{"compound": "clean vicinal Si(001)-2×1 with rebonded SB steps", "system": "reaction Si2H6(g) → Si2H5* + H* (dissociative adsorption) at the two atoms of the upper terrace's last dimer (bare Si and bare Si), surface cell area 4.73 nm²", "method": "transition-state theory on HSE06-D3(BJ)//r2SCAN+rVV10", "remark": "r2SCAN+rVV10 missed its lab check on barriers; the steps were kept buckled, though a level form with spins is lower in some methods", "log10 of the rate constant in s⁻¹ from the adsorbed state at 800 °C": 10.1, "log10 of the rate constant in s⁻¹ from the adsorbed state at 1000 °C": 10.4}
{"compound": "(2×2) N-adatom reconstruction of InN(0001) (otherwise H-covered)", "system": "reaction NH2* + H* → NH3(g) (recombinative desorption) at an adatom and the nearest rest atom (N-H and In-NH2), surface cell area 1.30 nm²", "method": "transition-state theory on RPBE//r2SCAN+rVV10", "remark": "r2SCAN+rVV10 missed its lab check on barriers; the products lie above the transition state", "common logarithm of the reaction rate constant over the barrier (s⁻¹) at T = 400 °C": 1.4, "common logarithm of the reaction rate constant over the barrier (s⁻¹) at T = 550 °C": 3.5, "common logarithm of the reaction rate constant over the barrier (s⁻¹) at T = 700 °C": 5.0}
{"compound": "bare (110) surface of rutile TiO2", "system": "etch step *OH + *OH → *O + H2O(g) (H2O forming from OH and a neighbouring OH; once the site has reacted with 2 HBr), surface unit cell of 1.15 nm²", "method": "transition-state theory on ωB97M-V//r2SCAN+rVV10", "remark": "not checked against measurements; sensitive to the slab's thickness; the initial surface may have a lower form; the products lie above the transition state", "log10(k [s⁻¹]) of the activated step at 25 °C": -13.7, "log10(k [s⁻¹]) of the activated step at 250 °C": -2.2, "log10(k [s⁻¹]) of the activated step at 600 °C": 3.9}
{"compound": "otherwise hydrogen-covered (110) surface of silicon", "system": "reaction SiCl3* + H* → SiCl2* + HCl(g) (elimination from an adsorbed fragment; the group's Cl leaves with the other site's H, and its Si atom bonds to that site) at two bonded surface atoms (Ge-SiCl3 and Ge-H), 1.25 nm² surface cell", "method": "transition-state theory on HSE06-D3(BJ)//r2SCAN+rVV10 with a CCSD(T) cluster correction", "remark": "not checked against measurements; the saddle may be that of another motion", "decadic logarithm of the unimolecular rate constant in s⁻¹ for barrier crossing at 400 °C": -6.7, "decadic logarithm of the unimolecular rate constant in s⁻¹ for barrier crossing at 600 °C": -1.9, "decadic logarithm of the unimolecular rate constant in s⁻¹ for barrier crossing at 800 °C": 1.2, "decadic logarithm of the unimolecular rate constant in s⁻¹ for barrier crossing at 1000 °C": 3.3}